Simulation summary

LDA run on PbSi11 [P3m1], on the lattice of GeSi11 finished: density of states within about 0.4 eV of the Fermi energy = 0.113 states/eV per atom
r2SCAN run on Y3Pd4 [R-3], +4.5% uniaxial strain along [0001], other dimensions held finished: average distance from each atom to its closest neighbor = 2.873 Å, minimum first-shell distance around Y = 2.860 Å, distance from Y to its farthest first-shell neighbor = 3.523 Å
vdW-DF-C09 run on IrCoSi2 [P2_1], +2.4% uniaxial strain along [001], other dimensions held finished: calculated bandgap = 0.00 eV
PET-OMat-S+D3(BJ) (machine-learned potential) run on ordered AlP0.5As0.5 [Cm] finished: lowest zone-center optical phonon frequency (negative if imaginary) = 69.83 cm^-1
PBEsol run on TaNbO5 [P2/m] finished: orientationally averaged effective hole mass (harmonic average) = 1.736 m0
PBE+D3(BJ) run on CdSnZnO3 [P4mm] finished: ΔH_f = -1.06 eV atom⁻¹
PBE run on orthorhombic tridymite (SiO2) [C222_1], +1.2% biaxial strain in the (001) plane finished: distance from Si to its farthest first-shell neighbor = 1.626 Å, out-of-plane strain normal to (001) = 0.145 %
PW91 run on ordered In0.75Ga0.25Se [I-42m] finished: ΔH_f = -0.48 eV atom⁻¹